DFT results

At the r2SCAN meta-GGA level, Ga2ZrO5 (P4/mmm) shows a mean atomic volume of 12.5 Å3/atom.
At the r2SCAN meta-GGA level, NiPd$_9$Sn$_2$ (P$\bar{3}$m1, trigonal) shows a mean atomic volume of 15.4 Å3/atom.
According to r2SCAN meta-GGA, Ca$_2$GaN$_3$Sn (Cmc2$_1$, orthorhombic) has a mean atomic volume of 14.8 Å3/atom.
At the r2SCAN meta-GGA level, Mn3Fe2SiC (Fd-3m) shows a mean atomic volume of 11.2 Å3/atom.